Hf₂Pt₃ (101) surface (space group I4/mmm, tetragonal), terminated by half a layer of Pt over Pt and Hf / r2SCAN meta-GGA / change in distance of the outermost Pt atoms from the slab midplane on relaxation: -0.30 Å
Ca2V2O7 (space group C2/m), La on Ca's site / r2SCAN with HSE06 band edges (remark: further charges may be stable) / (+1/0) level relative to the valence band maximum: 3.61 eV / (+1/0) level's depth below the conduction band minimum: 1.16 eV
C₁₂H₁₆AgClN₄O₆ (001) surface (space group P-42₁c, tetragonal), terminated by 2 H over 2 H (out of H₂O₂), 2 C (out of C₂N₂), 2 H, C₂O (out of C₄O), half a layer of H, 2 C (out of C₄O), 2 N (out of C₂N₂), 2 O (out of H₂O₂) and AgCl / r2SCAN+rVV10 / cleavage energy per unit area: 33.7 meV/Å² / tensile surface stress τ averaged over in-plane directions: -0.1 N/m
KLi₃PbO₄ (120) surface (space group P-1, triclinic), terminated by Li over Li, Li and 3 O, from the bulk band edges / HSE06 hybrid DFT / ionization potential (IP): 5.9 eV